DFT results

* insertion reaction of GaF with the H3Si-F bond: r²SCAN (PySCF) Δ_rE 28.51 kJ/mol
* B hopping along Si⁰-Si³⁺-S(for O) at a Si(110)/SiO2 interface, model D (entry 1: Si-Si 2.29 Å, Si-O-Si 115°) at -3.0% strain with charge +1: r²SCAN (VASP, on a learned potential's structure) net energy change on hopping -0.540 eV